Calculated properties

Task: estimate the rev-vdW-DF2 result for the Si/Ti-terminated (131) surface of C54-type TiSi2 with an adsorbed OH layer (lattice constants a < b < c) (cell cross-section 1.11 nm^2) (remark: not checked against measurements; the surface itself rearranges; at best metastable in rev-vdW-DF2).
Answer: average formation energy per adsorbate at a coverage of 13.6 nm⁻², relative to gas-phase H2O and H2 -0.96 eV, average formation energy per adsorbate at a coverage of 14.5 nm⁻², relative to gas-phase H2O and H2 -0.92 eV and average formation energy per adsorbate at a coverage of 15.4 nm⁻², relative to gas-phase H2O and H2 -0.82 eV

Task: estimate the optB88-vdW//rev-vdW-DF2 result for an adsorbed layer of (CH3)3CN on Si-terminated Mo5Si3(110) (cell cross-section 1.01 nm^2) (remark: not checked against measurements; the surface itself rearranges; a forced packing, past saturation).
Answer: average formation energy per adsorbate at a coverage of 5.0 nm⁻², relative to gas-phase CH4, NH3 and H2 2.91 eV

Task: estimate the optB88-vdW//rev-vdW-DF2 result for an adsorbed layer of CN on Si-terminated TaSi2(10-12) (cell cross-section 1.53 nm^2) (remark: not checked against measurements; the surface itself rearranges; lies above a mixture of thinner and denser layers in rev-vdW-DF2).
Answer: average formation energy per adsorbate at a coverage of 7.9 nm⁻², relative to gas-phase CH4, NH3 and H2 2.25 eV

Q: What does optB88-vdW//rev-vdW-DF2 give for an adsorbed layer of CH3CH(CH2)CH3 on Al-terminated Al3Ti(110) (cell cross-section 1.4 nm^2) (remark: not checked against measurements; at best metastable in rev-vdW-DF2; may be far too high, as forms that rebuild the surface were set aside)?
A: The average formation energy per adsorbate at a coverage of 6.4 nm⁻², relative to gas-phase CH4 and H2 is 3.09 eV.

Q: What does optB88-vdW//rev-vdW-DF2 give for adsorbed layer of N atoms on Si-terminated CoSi2(111) (cell cross-section 1.12 nm^2) (remark: not checked against measurements; the surface itself rearranges; lies above a mixture of thinner and denser layers in rev-vdW-DF2)?
A: The average formation energy per adsorbate at a coverage of 3.6 nm⁻², relative to gas-phase N2 is 0.09 eV.

Task: estimate the RPBE//rev-vdW-DF2 result for an adlayer of NH2 on Si-terminated ZrSi2(021) (axes c < a < b) (0.92 nm² cell) (remark: not checked against measurements; the surface itself rearranges).
Answer: average formation energy per adsorbate at a coverage of 8.7 nm⁻², relative to gas-phase NH3 and H2 -0.26 eV, average formation energy per adsorbate at a coverage of 10.9 nm⁻², relative to gas-phase NH3 and H2 -0.09 eV, average formation energy per adsorbate at a coverage of 13.1 nm⁻², relative to gas-phase NH3 and H2 0.04 eV and average formation energy per adsorbate at a coverage of 14.2 nm⁻², relative to gas-phase NH3 and H2 0.09 eV

Task: estimate the r²SCAN+rVV10//rev-vdW-DF2 result for an adlayer of Cp on N/Ti-terminated TiN(100) (1.07 nm² cell) (remark: not checked against measurements; a forced packing, past saturation).
Answer: average formation energy per adsorbate at a coverage of 4.7 nm⁻², relative to gas-phase CH4 and H2 6.36 eV and average formation energy per adsorbate at a coverage of 5.6 nm⁻², relative to gas-phase CH4 and H2 6.87 eV

Task: estimate the r²SCAN+rVV10//rev-vdW-DF2 result for an adlayer of atomic Ni on Ni-terminated δ-Ni2Si(100) (axes b < a < c) (cell cross-section 1.05 nm^2) (remark: not checked against measurements; lies above a mixture of thinner and denser layers in rev-vdW-DF2; may include the slab's own magnetism).
Answer: mean formation energy per adsorbate under Ni-rich conditions (μ_Ni of the bulk solid) at 7.6 nm⁻² 0.33 eV, mean formation energy per adsorbate under Ni-rich conditions (μ_Ni of the bulk solid) at 11.5 nm⁻² 0.36 eV, mean formation energy per adsorbate under Ni-rich conditions (μ_Ni of the bulk solid) at 13.4 nm⁻² 0.34 eV and mean formation energy per adsorbate under Ni-rich conditions (μ_Ni of the bulk solid) at 17.2 nm⁻² 0.27 eV